compound, symmetry, theory, remark, formation energy [eV per atom], experiment
ZrSnO₄, No. 5, PBEsol, -, -2.26, -
Zn₆CN₂Te, No. 31, PBE, -, 0.26, -
W₃MoO₁₂, No. 123, r2SCAN, -, -2.21, -
SiC, No. 160, PBE, doubtful: it includes the strain energy of another functional's geometry, 0.51, SiC (phase not stated): formation enthalpy -65.3 kJ/mol (298 K)
PtMoSe₃Te, No. 156, PBE+D3(BJ), -, -0.27, -
Fe₆Co, No. 12, PBE, -, -0.01, -
HgZnSe₂, No. 186, PET-MAD-S 1.6 (machine-learned potential), -, -0.53, -
SnO₂, No. 182, PBEsol, -, -1.29, "SnO2 (tetragonal, P42/mnm): formation enthalpy -580.7 kJ/mol (298 K)"
Pd₈Ge₃Si, No. 187, LAK, doubtful: it includes the strain energy of another functional's geometry, -0.29, -
Lu₅Sn₃, No. 193, r2SCAN, -, -0.76, -
CePbAl₂O₆, No. 155, SevenNet-0 (machine-learned potential), -, -2.67, -
Ru₂CoAl₃, No. 47, LDA, -, -0.65, -